AsI3 (R-3), at 2 GPa; rev-vdW-DF2; computed band gap 1.77 eV; vs experimental value: AsI3 (R-3) at ambient pressure: band gap = 2.31 eV (90 K, indirect, optical absorption)
LuTaS2Se2, free-standing 2D crystal; PET-MAD-S 1.6 (machine-learned potential); formation energy per atom -1.43 eV per atom